Simulation summary

Sm3RhTe2 (C2/m) by r²SCAN (remark: 4f moments left out) → magnetization M 0.00 μ_B/atom
Y2MnV2Si3O12 (I41/acd) by r2SCAN+U → E_form -3.09 eV atom⁻¹
MgSeO4 (Cmcm) by r²SCAN → magnetization M 0.00 μ_B/atom
Be2Sn2AsP3 (C2) by r²SCAN → magnetization M 0.00 μ_B/atom
Ba2CdN2 (I4/mmm) by r²SCAN → density 5.73 g/cc, ΔE vs. competing phases 136 meV/atom, E_coh 3.38 eV atom⁻¹
Ga4AlN5 (P-4m2) by r2SCAN+rVV10 → lowest optical phonon frequency ω_opt(Γ) 76 cm⁻¹, highest optical phonon frequency for q → 0 including the nonanalytic term 851 cm⁻¹
Ca2ScTaO6 (R3) by HSE06 → theoretical energy band gap 5.73 eV
MgAl2SiP4 (Pmn21), (010) surface, against: water by band alignment (HSE06, as a correction to r2SCAN+rVV10) → minimum HSE06 band-edge margin of the lowest-energy surface for straddling the water redox potentials at neutral pH 0.47 eV